Calculated properties

| Compound | Symmetry | measured | Theory | Result |
|---|---|---|---|---|
| Mg$_{2}$Zr$_{3}$F$_{15}$ | P2/m | - | r²SCAN | density 2.92 g/cm3; energy above the convex hull of competing phases 113 meV/atom; E$_{coh}$ 5.50 eV atom⁻¹; D(E$_{F}$) 0.12 per eV per atom |
| Ca$_{2}$AuBi | P2$_{1}$/m | - | PBE | density 6.95 g/cm3; energy above the convex hull of competing phases -32 meV/atom; E$_{coh}$ 3.20 eV atom⁻¹ |
| BaI$_{2}$ (barium iodide) | P4$_{2}$/mnm | BaI2 (Pnma): density 5.1 g/cm³ (298 K), cohesive energy 236.3 kcal/mol | PBE | density 3.76 g/cm3; E$_{coh}$ 3.30 eV atom⁻¹ |
| Na(HF)2F·H2O | C2221 | - | r2SCAN+rVV10 | density 1.88 g/cm3; E$_{coh}$ 3.57 eV atom⁻¹ |
| Fe$_{9}$Co$_{17}$Si$_{6}$ | Fm$\bar{3}$m | - | r²SCAN | density 7.87 g/cm3; energy above the convex hull of competing phases 13 meV/atom; E$_{coh}$ 5.04 eV atom⁻¹; D(E$_{F}$) 0.17 per eV per atom |
| NaSrAs | F$\bar{4}$3m | - | r²SCAN | density 3.31 g/cm3; energy above the convex hull of competing phases 25 meV/atom; E$_{coh}$ 2.96 eV atom⁻¹ |
| ZnMn2F6 | Pbcn | - | r²SCAN | density 4.34 g/cm3; energy above the convex hull of competing phases 2 meV/atom; E$_{coh}$ 4.26 eV atom⁻¹ |
| Li2TcO3 | C2/c | - | r²SCAN | density 4.97 g/cm3; energy above the convex hull of competing phases -65 meV/atom; E$_{coh}$ 4.99 eV atom⁻¹ |